Computed values

Compound; Symmetry; Case; Theory; Remark; Isotropic hyperfine constant a(²⁹Si) [MHz]; Anisotropic part b of the silicon-29 hyperfine interaction (where A∥ = a + 2b) [MHz]
diamond cubic Si; Fd-3m, No. 227; point defect Tl_Si, charge 0, spin 1/2, about C3v symmetry, nucleus: Si with 4 Si at 2.35 to 2.36 Å, 5.82 Å from the atom with the most spin, mean of 3 alike; r2SCAN on HSE06 geometries; "probably depends on the cell's size; the isotropic part lacks core polarization"; -3.85; -1.63
4H-SiC; -; point defect Si_C, 4H polytype, charge +1, spin 1/2, on the quasi-cubic site of C, about C1 symmetry, nucleus: Si with 3 C at 1.87 to 1.88 Å and 1 Si at 2.16 Å, 2.16 Å from the atom with the most spin; r2SCAN on HSE06 geometries; the isotropic part lacks core polarization; 10.9; 0.71